DFT results

[HSE06-D3(BJ)//r2SCAN+rVV10] Si(110) with H termination away from the reaction site, reaction SiH3* + H* → SiH2* + H2(g) (elimination from an adsorbed fragment; the group's H leaves with the other site's H) at two bonded surface atoms (Si-SiH3 and Si-H), 1.25 nm² supercell (remark: not checked against measurements; the path's product lies well above the lowest): barrier for the back reaction of the adsorbed products = 0.16 eV
[RPBE//r2SCAN+rVV10] SiO2(101) (α-cristobalite) with a surface hydroxyl density of 4.9 nm⁻² in the form of single silanols, etch step (*NH)2(*O)SiF + H(g) → (*NH)(*O)SiHF + *NH• (H• breaking the Si-N back bond, from the Si side; NH in place of two of the site's O neighbours), 1.63 nm² supercell (remark: r2SCAN+rVV10 missed its lab check on barriers; semilocal DFT tends to lower or remove radicals' barriers; the product is barely a minimum): E_b,rev = 0.01 eV